Calculated properties

Crystal  Symmetry  System  Theory  V nearest-neighbour distance at the dislocation core [angstrom]  Loewdin partial charge of the vanadium atom at the dislocation core [e]  Separation between the most favourable binding site and the centre of the dislocation core [angstrom]  Voronoi excess volume of its most favourable core site before segregation [%]
cubic tantalum  Im-3m  vanadium replacing tantalum at the 71-degree mixed (1/2)⟨111⟩ dislocation, Burgers vector 1/2⟨111⟩, line along ⟨111⟩, glide plane (110), one defect per 8.5 Å of line  PBEsol  2.47  0.33  1.4  -4.4